First-principles data

Within transition-state theory on rev-vdW-DF2//r2SCAN+rVV10, (cyclopentadienyl)tris(dimethylamido)hafnium adsorbed on a full inhibitor layer of (dimethylamino)trimethylsilane (bound by SiMe3(NMe2) + H* → SiC3H9* + C2H7N; 2.8 per nm²) on amorphous SiO₂ with 4.1 OH/nm² (1.45 nm² supercell, gas pressure 10 Pa) (remark: not checked against measurements; one patch of a glass that a learned potential made; the slab has a lower form; with estimated vibrations) is found to have a log10 of the equilibrium fractional coverage by the intact molecule at 250 °C, ignoring reactions of -11.0.